Calculated properties

r2SCAN+rVV10 on rescaled PBEsol geometries predicts that the solute Mo on the (111) surface of Cu (Fm-3m) (unreconstructed, with the A step (close-packed, with a square microfacet), on the vicinal (557) surface with terraces 12.4 Å wide, one Mo per 7.6 Å of step, with Mo as an adatom on the terrace, in an fcc hollow) (remark: relaxed with another moment than this method's; a lower electronic state may be missing) has a local magnetic moment on Mo of 3.7 μB.

RPBE on rescaled PBEsol geometries predicts that the Mo solute atom at the (0001) surface of Ru (P63/mmc) (unreconstructed vicinal (01-19) surface with alternating A and B steps, mean terrace width 10.5 Å, Mo substituting for an edge Ru atom of the close-packed B step (triangular microfacet), one Mo per 8.1 Å of step length) has a local magnetic moment on Mo of 0.0 μB.

r2SCAN meta-GGA gives Mo hopping between interstitial positions in ZrB2 (P6/mmm) a μ(Mo) in the lowest-energy state of 0.0 μB, a defect-induced volume change upon relaxation, lowest-energy state of 30.1 Å3, a d_min(Mo-B) in the lowest-energy configuration of 1.98 Å and a d_min(Mo-Zr) in the lowest-energy configuration of 2.51 Å.

r2SCAN meta-GGA gives vacancy-mediated migration of Mo in Ti (P63/mmc) (occupying the Ti lattice site, associated with a missing Ti atom) a transition-state molybdenum magnetic moment of 0.0 μB, a relaxation volume ΔV_rel at the transition state of -10.7 Å3 and a minimum Mo-Ti distance at the transition state of 2.58 Å.